Calculated properties

ordered Mg0.5Zn0.5Se in P-4m2, tin incorporated on the zinc sublattice, chemically ordered alloy by DD-RSH-CAM -> nearest-neighbor Sn-Se distance (charge state +2) 2.54 Å, displacement of Sn from the lattice site in charge state +2 0.01 Å, nearest-neighbor Sn-Se distance (charge state +1) 2.68 Å, displacement of Sn from the lattice site in charge state +1 0.01 Å, nearest-neighbor Sn-Se distance (charge state 0) 2.82 Å, displacement of Sn from the lattice site in charge state 0 0.03 Å